Relaxed structures from a DFT study of the P vacancy at the In core of the perfect 60° dislocation in InP (F-43m)

They can include metastable forms and reference structures, such as a clean host or a free molecule. Learned potentials proposed many of the starting structures, and made any amorphous part.

The defect in the dipole's cell (In288P287, net moment 1 μB), relaxed in r2SCAN:
575
Lattice="19.6787 -20.5315 -0.9592 23.5939 20.5315 0.4259 0 0 16.707" pbc="T T T"
P 23.939 -3.837 -0.075
In 19.054 -2.966 -0.076
In 26.349 -2.978 -0.075
P 16.712 -3.869 0.036
P 21.714 -7.248 0.118
P 29.082 -7.194 0.118
In 24.12 -6.399 0.08
P 31.55 -3.576 0.051
P 21.507 -17.538 0.217
In 23.968 -16.662 0.205
P 24.135 -14.093 0.224
In 26.582 -13.261 0.224
P 26.64 -10.673 0.183
In 21.781 -9.809 0.198
In 29.075 -9.808 0.202
In 16.909 -6.405 0.207
In 31.505 -6.227 0.165
P 11.409 -0.622 0.234
In 16.82 -16.665 0.285
In 19.351 -13.231 0.269
P 19.382 -10.675 0.264
In 34.153 -2.871 0.346
P 16.954 -14.112 0.351
In 14.627 -9.828 0.409
P 14.551 -7.3 0.414
In 12.053 -3.075 0.457
P 12.248 -10.689 0.552
P 42.07 -0.45 0.565
In 37.413 0.476 0.62
In 9.822 -6.611 0.651
P 34.907 -0.37 0.68
P 7.409 -7.334 0.776
P 9.795 -4.123 0.806
P 38.01 2.977 0.803
In 5.342 -2.943 0.939
In 35.867 7.33 0.917
In 33.463 4.108 1.022
P 33.449 6.605 1.039
P 6.012 -0.453 1.147
In 1.268 0.467 1.1
P 31.127 3.18 1.133
In 31.021 10.681 1.122
In 8.552 0.383 1.165
P 9.207 2.896 1.193
P 11.775 6.256 1.247
In 28.674 7.347 1.185
P 14.206 9.836 1.238
P 28.625 9.871 1.218
In 11.794 3.607 1.273
P 26.327 6.414 1.308
In 14.19 7.216 1.307
P 21.488 9.817 1.337
In 16.631 10.721 1.291
In 23.89 10.688 1.31
P 23.944 13.247 1.347
P 16.69 13.323 1.262
In 19.149 14.123 1.342
In 26.342 14.141 1.306
P 16.869 2.961 1.434
In 26.47 3.867 1.363
P 19.123 6.398 1.373
In 21.531 7.253 1.367
P 19.353 16.691 1.395
P 26.528 16.693 1.401
In 21.822 17.556 1.426
P 14.925 -0.547 1.463
P 24.126 2.957 1.463
In 19.279 3.83 1.464
In 17.271 0.409 1.621
P 22.193 -0.456 1.698
P 29.345 -0.424 1.701
In 24.567 0.423 1.667
P 20.284 -3.842 2.032
P 27.68 -3.806 2.047
In 22.667 -2.985 1.987
In 15.498 -2.996 2.106
In 30.121 -2.903 2.093
In 31.407 0.872 2.137
P 25.372 -7.244 2.18
In 20.489 -6.393 2.2
In 27.794 -6.383 2.191
In 20.354 -16.658 2.312
In 22.941 -13.232 2.313
P 22.99 -10.666 2.287
P 30.274 -10.727 2.304
In 25.412 -9.819 2.265
P 18.11 -7.266 2.294
P 32.721 -7.162 2.277
P 17.934 -17.568 2.363
P 20.523 -14.099 2.352
In 18.192 -9.813 2.357
In 35.187 -6.366 2.418
P 35.359 -3.78 2.449
In 15.813 -13.221 2.451
P 15.81 -10.684 2.483
In 13.359 -6.466 2.517
P 13.217 -3.946 2.523
In 37.879 -2.982 2.549
In 11.051 -9.897 2.658
P 11.014 -7.391 2.722
P 38.512 -0.47 2.69
In 40.973 0.441 2.677
In 6.283 -6.454 2.887
In 8.763 -3.176 2.923
In 34.035 0.702 2.911
In 36.969 3.94 2.908
P 6.363 -3.917 3.008
P 37.02 6.463 2.986
P 34.581 3.172 3.062
In 32.263 7.386 3.149
P 2.392 -0.424 3.194
In 4.877 0.459 3.226
In 29.929 4.061 3.213
P 32.222 9.895 3.202
P 9.511 -0.732 3.285
P 5.465 2.986 3.253
In 7.98 3.792 3.276
P 8.1 6.378 3.277
P 29.874 6.564 3.274
In 10.567 7.183 3.322
In 13 10.745 3.313
In 27.456 10.708 3.329
In 13.555 0.26 3.428
P 13.142 2.844 3.383
P 15.456 6.375 3.411
In 17.874 7.255 3.443
In 25.133 7.271 3.405
P 17.85 9.84 3.388
P 25.074 9.822 3.394
In 20.275 10.684 3.418
P 27.479 13.249 3.383
P 20.34 13.254 3.432
In 22.764 14.12 3.436
P 27.664 3.004 3.462
In 15.561 3.786 3.49
In 22.921 3.837 3.546
P 22.75 6.394 3.459
P 22.974 16.681 3.511
In 25.402 17.588 3.494
P 20.536 2.971 3.572
In 28.071 0.484 3.743
P 25.758 -0.481 3.813
P 18.561 -0.449 3.75
In 20.941 0.427 3.758
P 23.932 -3.849 4.1
In 19.051 -2.968 4.1
In 26.345 -2.998 4.101
P 16.709 -3.873 4.212
P 31.567 -3.581 4.242
P 21.709 -7.255 4.294
P 29.084 -7.197 4.296
In 24.114 -6.409 4.256
In 31.511 -6.236 4.346
P 21.498 -17.538 4.399
In 23.961 -16.664 4.385
P 24.132 -14.095 4.402
In 26.579 -13.263 4.401
In 19.346 -13.236 4.446
P 19.378 -10.681 4.441
P 26.638 -10.675 4.361
In 21.777 -9.815 4.374
In 29.074 -9.811 4.38
In 16.906 -6.411 4.383
P 11.41 -0.622 4.412
In 16.815 -16.673 4.462
P 16.952 -14.12 4.527
In 14.624 -9.837 4.583
P 14.549 -7.309 4.59
In 12.052 -3.076 4.634
In 34.184 -2.9 4.558
P 12.246 -10.706 4.727
In 9.82 -6.613 4.829
P 42.067 -0.452 4.78
In 37.456 0.442 4.811
P 35.005 -0.435 4.927
P 7.41 -7.346 4.961
P 9.795 -4.126 4.984
P 38.014 2.958 4.975
In 5.338 -2.939 5.11
In 35.864 7.311 5.09
In 33.462 4.064 5.175
P 33.451 6.568 5.215
P 6.009 -0.45 5.317
In 8.549 0.383 5.339
In 1.264 0.465 5.293
P 31.104 3.184 5.282
In 31.024 10.667 5.318
P 9.206 2.895 5.368
In 11.793 3.604 5.449
P 11.773 6.251 5.422
In 28.685 7.323 5.399
P 14.206 9.825 5.414
P 28.628 9.852 5.41
P 19.118 6.399 5.541
P 26.329 6.41 5.496
In 14.189 7.208 5.484
In 21.525 7.255 5.539
P 21.48 9.821 5.506
In 16.638 10.688 5.481
In 23.882 10.692 5.483
P 16.707 13.277 5.476
P 23.937 13.251 5.517
In 19.155 14.108 5.532
In 26.335 14.147 5.477
P 14.925 -0.551 5.639
P 16.866 2.959 5.61
In 19.275 3.83 5.638
In 26.487 3.865 5.562
P 19.366 16.675 5.603
P 26.522 16.698 5.57
In 21.828 17.553 5.615
P 24.137 2.958 5.652
In 17.271 0.407 5.795
P 22.182 -0.457 5.891
P 29.318 -0.444 5.861
In 24.553 0.423 5.885
In 31.424 0.822 6.136
P 20.279 -3.846 6.208
P 27.671 -3.817 6.224
In 22.66 -2.988 6.161
In 15.496 -3.001 6.282
In 30.113 -2.917 6.271
In 25.407 -9.825 6.442
P 25.366 -7.251 6.356
In 20.485 -6.397 6.376
In 27.788 -6.392 6.367
In 20.339 -16.662 6.494
P 20.516 -14.104 6.53
In 22.935 -13.237 6.491
P 22.985 -10.671 6.464
P 30.273 -10.733 6.481
In 18.188 -9.818 6.533
P 18.106 -7.271 6.471
P 32.722 -7.175 6.457
P 17.914 -17.571 6.552
In 15.805 -13.229 6.626
In 35.185 -6.382 6.613
P 15.806 -10.691 6.659
In 13.356 -6.474 6.692
P 13.216 -3.953 6.699
P 35.356 -3.8 6.669
In 37.868 -2.984 6.743
In 11.046 -9.909 6.831
P 11.01 -7.402 6.897
P 38.467 -0.466 6.938
In 40.941 0.439 6.888
In 6.277 -6.445 7.058
In 8.76 -3.176 7.098
In 34 0.676 7.054
In 36.966 3.919 7.079
P 6.358 -3.91 7.181
P 34.581 3.139 7.227
P 37.016 6.447 7.16
In 32.286 7.324 7.347
P 2.405 -0.429 7.373
In 4.885 0.457 7.404
P 5.467 2.985 7.428
In 29.984 3.976 7.439
P 32.229 9.845 7.387
P 9.508 -0.733 7.458
In 7.981 3.79 7.452
P 8.1 6.376 7.454
P 29.898 6.497 7.475
In 10.566 7.178 7.498
In 13.001 10.734 7.489
In 27.443 10.721 7.497
In 13.554 0.258 7.603
P 13.14 2.841 7.559
P 15.455 6.369 7.588
P 22.74 6.396 7.633
In 17.877 7.238 7.624
In 25.122 7.273 7.582
P 17.857 9.817 7.574
P 25.066 9.825 7.567
In 20.278 10.673 7.599
P 20.349 13.242 7.618
P 27.473 13.259 7.554
In 22.769 14.115 7.616
P 20.531 2.973 7.748
P 27.689 2.984 7.657
In 15.559 3.781 7.666
In 22.916 3.84 7.724
P 22.984 16.674 7.694
In 25.409 17.584 7.674
P 18.55 -0.452 7.93
In 20.925 0.428 7.941
P 25.808 -0.468 8.008
In 28.151 0.472 7.962
P 23.923 -3.849 8.273
In 19.05 -2.971 8.277
In 26.331 -2.997 8.271
In 24.11 -6.41 8.431
P 16.708 -3.876 8.389
P 31.552 -3.603 8.413
P 26.636 -10.68 8.537
P 21.705 -7.257 8.47
P 29.078 -7.207 8.471
In 31.504 -6.245 8.518
P 21.505 -17.54 8.571
In 16.778 -16.681 8.647
In 23.965 -16.664 8.559
P 24.132 -14.097 8.577
In 26.579 -13.266 8.578
In 19.338 -13.241 8.624
P 19.373 -10.685 8.617
In 21.773 -9.818 8.551
In 29.071 -9.817 8.557
In 16.903 -6.414 8.559
P 11.409 -0.625 8.585
P 16.941 -14.127 8.704
In 14.62 -9.843 8.759
P 14.547 -7.314 8.766
In 12.052 -3.077 8.808
In 34.162 -2.872 8.751
P 12.242 -10.714 8.901
In 9.82 -6.613 9.002
P 42.086 -0.461 8.955
In 37.299 0.448 9.022
P 7.407 -7.336 9.127
P 9.794 -4.125 9.158
P 34.736 -0.367 9.25
P 37.967 2.952 9.175
In 5.34 -2.939 9.289
In 35.858 7.303 9.262
In 33.53 3.948 9.403
P 33.474 6.477 9.414
P 6.014 -0.451 9.497
In 8.553 0.382 9.517
In 1.277 0.463 9.468
P 9.206 2.894 9.545
P 31.186 3.057 9.517
In 28.669 7.343 9.546
In 31.018 10.68 9.473
In 11.793 3.601 9.625
P 11.772 6.248 9.599
P 14.206 9.817 9.592
P 28.622 9.867 9.57
In 26.489 3.859 9.738
P 19.117 6.396 9.726
P 26.323 6.407 9.664
In 14.188 7.202 9.661
In 21.524 7.252 9.719
P 21.482 9.816 9.688
In 16.64 10.671 9.661
In 23.882 10.69 9.662
P 23.941 13.248 9.697
P 16.716 13.255 9.657
In 19.159 14.101 9.713
In 26.337 14.145 9.657
P 14.922 -0.55 9.816
P 16.865 2.959 9.788
P 24.136 2.959 9.824
In 19.273 3.828 9.818
P 19.373 16.667 9.785
P 26.527 16.696 9.751
In 21.833 17.546 9.794
P 29.498 -0.412 10.041
In 17.268 0.407 9.976
P 22.182 -0.458 10.063
In 24.552 0.423 10.053
In 22.662 -2.987 10.34
P 20.28 -3.846 10.386
P 27.647 -3.819 10.39
In 30.076 -2.924 10.419
P 25.361 -7.252 10.531
In 27.782 -6.395 10.537
In 15.497 -2.999 10.459
P 22.985 -10.67 10.64
In 25.406 -9.826 10.617
P 18.105 -7.272 10.647
P 32.718 -7.181 10.629
In 20.484 -6.397 10.553
P 17.925 -17.568 10.716
In 20.348 -16.66 10.662
P 20.519 -14.102 10.705
In 22.937 -13.236 10.666
P 30.271 -10.736 10.658
In 18.184 -9.819 10.709
In 31.639 0.814 10.676
In 15.796 -13.236 10.801
P 15.801 -10.695 10.835
In 35.185 -6.395 10.78
P 35.365 -3.82 10.82
In 13.358 -6.47 10.867
P 13.216 -3.95 10.875
In 37.87 -2.986 10.918
In 11.05 -9.901 11.003
In 40.942 0.443 11.041
P 11.012 -7.395 11.071
P 38.461 -0.459 11.084
In 6.28 -6.447 11.234
In 8.763 -3.175 11.275
In 36.897 3.917 11.278
P 37 6.445 11.338
P 6.362 -3.912 11.358
P 34.572 2.922 11.483
In 32.269 7.369 11.472
P 32.224 9.881 11.542
P 9.511 -0.732 11.637
P 2.41 -0.43 11.552
In 4.889 0.457 11.582
P 5.468 2.986 11.606
In 7.982 3.79 11.629
In 29.985 4.034 11.563
P 8.099 6.375 11.631
P 29.882 6.544 11.613
P 13.139 2.841 11.737
In 10.566 7.177 11.675
P 25.069 9.825 11.743
In 12.999 10.731 11.664
In 27.449 10.715 11.673
P 27.477 13.254 11.732
In 13.555 0.259 11.782
P 27.712 2.973 11.809
In 15.558 3.783 11.845
P 15.453 6.37 11.768
P 22.744 6.395 11.81
In 17.875 7.241 11.806
In 25.126 7.273 11.754
P 17.855 9.82 11.762
In 20.278 10.67 11.778
P 20.353 13.238 11.797
In 22.772 14.112 11.795
In 34.532 0.245 11.921
P 20.532 2.972 11.926
In 22.917 3.838 11.897
P 22.988 16.67 11.873
In 25.412 17.584 11.852
P 18.555 -0.449 12.107
In 20.933 0.429 12.119
In 28.161 0.438 12.078
P 25.812 -0.469 12.164
P 23.929 -3.845 12.454
In 19.053 -2.967 12.455
In 26.34 -2.994 12.453
P 21.71 -7.249 12.648
P 29.06 -7.216 12.645
In 24.115 -6.405 12.609
P 16.711 -3.87 12.566
P 31.478 -3.637 12.554
P 21.502 -17.539 12.746
In 23.964 -16.665 12.736
P 26.63 -10.682 12.714
In 21.781 -9.808 12.727
In 29.064 -9.823 12.733
In 16.909 -6.407 12.736
In 31.482 -6.268 12.687
In 34.009 -2.746 12.741
In 16.844 -16.63 12.813
P 24.13 -14.098 12.754
In 26.577 -13.268 12.755
In 19.357 -13.22 12.799
P 19.382 -10.668 12.794
P 11.41 -0.624 12.764
P 16.961 -14.087 12.882
In 14.629 -9.829 12.935
P 14.552 -7.302 12.943
In 12.053 -3.076 12.986
P 12.25 -10.687 13.079
P 42.077 -0.459 13.116
In 37.324 0.586 13.133
In 9.822 -6.613 13.179
P 7.409 -7.337 13.304
P 9.795 -4.125 13.335
P 38.043 3.038 13.337
In 35.872 7.334 13.438
In 5.343 -2.939 13.466
In 33.498 4.098 13.48
P 33.462 6.596 13.549
In 1.273 0.464 13.641
In 31.02 10.678 13.648
P 6.017 -0.451 13.674
In 8.555 0.384 13.694
In 31.715 0.746 13.697
P 9.208 2.896 13.723
P 31.143 3.229 13.657
In 28.681 7.332 13.723
P 28.626 9.86 13.749
In 11.794 3.605 13.803
P 11.773 6.252 13.778
P 26.329 6.408 13.834
In 14.189 7.209 13.84
P 14.205 9.827 13.772
In 16.637 10.687 13.846
In 23.886 10.688 13.839
P 16.712 13.278 13.838
In 26.34 14.145 13.833
In 26.494 3.86 13.874
P 19.119 6.396 13.904
In 21.526 7.252 13.895
P 21.485 9.816 13.866
P 23.945 13.246 13.876
In 19.162 14.104 13.887
P 26.529 16.695 13.928
P 14.923 -0.548 13.994
P 16.865 2.96 13.965
P 24.142 2.959 13.993
In 19.273 3.829 13.994
P 19.375 16.668 13.958
In 21.834 17.546 13.968
P 22.198 -0.451 14.239
P 29.506 -0.39 14.188
In 17.268 0.408 14.152
In 24.574 0.425 14.225
In 22.668 -2.981 14.519
P 20.285 -3.839 14.563
P 27.669 -3.801 14.578
In 15.498 -2.997 14.636
In 30.103 -2.895 14.599
P 25.37 -7.243 14.71
In 20.491 -6.389 14.731
In 27.792 -6.381 14.72
In 20.355 -16.656 14.842
In 22.941 -13.231 14.844
P 22.989 -10.665 14.817
P 30.277 -10.724 14.834
In 25.411 -9.818 14.796
P 18.112 -7.261 14.825
P 32.72 -7.149 14.803
P 17.932 -17.563 14.891
P 20.523 -14.097 14.881
In 18.196 -9.806 14.888
In 35.165 -6.275 14.909
P 35.295 -3.642 14.884
In 15.817 -13.207 14.984
P 15.813 -10.672 15.015
In 13.359 -6.468 15.046
P 13.217 -3.947 15.053
In 37.843 -2.949 15.058
In 11.05 -9.898 15.185
P 38.431 -0.428 15.185
In 40.929 0.454 15.191
P 11.013 -7.392 15.25
In 6.282 -6.447 15.411
In 33.903 0.838 15.442
In 36.989 3.969 15.441
P 6.362 -3.912 15.536
In 8.763 -3.176 15.452
P 37.021 6.489 15.519
P 34.577 3.255 15.596
P 2.41 -0.431 15.723
In 32.262 7.37 15.659
P 32.223 9.883 15.723
P 9.509 -0.732 15.815
In 4.889 0.457 15.758
P 5.469 2.986 15.782
In 7.984 3.792 15.806
In 29.956 4.005 15.758
P 8.102 6.379 15.807
P 29.884 6.525 15.801
In 27.45 10.718 15.847
In 13.004 10.754 15.842
P 13.141 2.844 15.915
P 15.456 6.373 15.945
In 10.569 7.185 15.853
In 25.129 7.27 15.926
P 17.859 9.824 15.936
P 25.073 9.822 15.92
P 27.478 13.257 15.909
In 13.553 0.261 15.959
P 27.673 3.004 15.986
In 15.56 3.785 16.022
P 22.746 6.396 15.986
In 17.877 7.244 15.983
In 20.282 10.674 15.955
P 20.354 13.241 15.973
In 22.773 14.113 15.971
P 22.989 16.672 16.048
In 25.414 17.582 16.029
P 20.534 2.973 16.1
In 22.919 3.84 16.065
In 28.211 0.509 16.227
P 18.555 -0.448 16.281
P 25.859 -0.449 16.329
In 20.933 0.429 16.288
